[HSE06] tetragonal YAsTe (P4/nmm, No. 129), at 1.5 GPa: calculated VBM–CBM gap = 0.00 eV